First-principles data

Formula; Symmetry; Functional; Remark; Enthalpy of mixing ΔH_mix from the P2/m end members Pb2SnHgTe4 and Pb2ZnHgTe4 [meV per atom]
Hg2 Pb4 Sn1 Te8 Zn1; C2/m; vdW-DF2; doubtful: it includes the strain energy of another functional's geometry; 3.070